First-principles data

HSE06 ΔSCF on r2SCAN+rVV10 geometries gives a surface Zn atom (bonded to 3 O, and to O of the adsorbate; 1.4 Å below the adsorbate-free surface's top heavy atom) beside the adsorbed product of the step O-SnMe(NMe2)2* + H2O → O-SnMe(NMe2)(OH)* + HNMe2 (earlier: SnMe(NMe2)3 binds at O-H and loses NMe2 as HNMe2) on hydroxylated wurtzite ZnO(0001) (5.6 bridging OH/nm²) (0.92 nm⁻² coverage) (remark: its lab check passed, but had no case like this; the slab has an unscreened polarization field; the slab's own field lowers the top's lines by roughly 0.2 eV against the substrate's; the product may have lower forms) a Zn 2p3/2 BE shift from the substrate signal of 0.13 eV.